Calculated properties

Within PBEsol on HSE06 geometries, a scandium substitutional on hafnium adjacent to an yttrium substitutional on zirconium in HZO (Pc, monoclinic) (polar orthorhombic phase, Hf and Zr in alternate (001) planes, charge -1, spin 1/2, about C1 symmetry, nucleus: Y with 8 O at 2.15 to 3.07 Å, part of the defect, 2.37 Å from the atom with the most spin) (remark: this charge is never the stable one; the isotropic part lacks core polarization) is found to have a ⁸⁹Y isotropic hyperfine coupling constant of 1.24 MHz and an anisotropic ⁸⁹Y hyperfine parameter b (A∥ = a + 2b) of -0.57 MHz.